First-principles data

a free-standing (110) film of 6 cation layers cut from tetragonal (P42/nmc) HfO2 (indexed on a 3.6 × 3.6 × 5.2 Å cell, 1×2 cell, bare, held to its symmetry) was studied in HSE06 on r²SCAN+rVV10 geometries (remark: not checked against measurements; keeps its phase only while its symmetry is held), where its surface formation energy (mean of both faces) equals 1.76 J/m2, its energy measured from that of the bulk P21/c monoclinic structure equals 630.8 meV per cation and its magnitude of the vacuum-level step across the film equals 0.00 eV. Within PBEsol on r²SCAN+rVV10 geometries, a free-standing (001) film of 6 cation layers cut from monoclinic (P21/c) Hf0.5Zr0.5O2 (Hf and Zr in alternate planes, 1×2 cell, bare) (remark: not checked against measurements) is found to have a surface formation energy (mean of both faces) of 1.50 J/m2, an energy measured from that of the bulk P21/c monoclinic structure of 416.5 meV per cation, an energy of the parent bulk crystal relative to the bulk monoclinic (P21/c) phase of 0.1 meV per cation and a magnitude of the vacuum-level step across the film of 0.01 eV. Within r²SCAN+rVV10, an unsupported 8-cation-layer ZrO2 (100) slab cleaved from the tetragonal P42/nmc phase (hkl in the 3.6 × 3.6 × 5.2 Å cell setting, NH-for-O substitution at 3 per 37 Å² on each face) (remark: not checked against measurements; it may have no barrier to the lower form; only metastable) is found to have a surface formation energy (mean of both faces, relative to the crystal and free NH3 and H2O at 0 K) of 3.02 J/m2, a total energy referenced to the monoclinic (P21/c) bulk crystal and isolated NH3 and H2O at T = 0 K of 941.7 meV per cation and an E_rel with respect to the lowest minimum located for this film of 10 meV per cation.